First-principles data

Co replacing Ni at the (111) twin boundary in NiSi with the MnP structure, area per solute atom of 1.14 nm² / DFT-r2SCAN (remark: not checked against measurements) / segregation energy at the most stable site, relative to a substitutional site in bulk NiSi (negative = favorable segregation) 0.05 eV